W (space group Pm-3n), interstitial O, under 1 bar of O2, if no compound forms
functional: r²SCAN+rVV10 on rescaled r²SCAN geometries
remark: the same calculation in r2SCAN missed its lab check on heats of solution; beyond the dilute limit, so only a formal value
log10 of the solubility in O atoms per host atom (100 °C): 1.0
log10 of the solubility in O atoms per host atom (400 °C): -1.6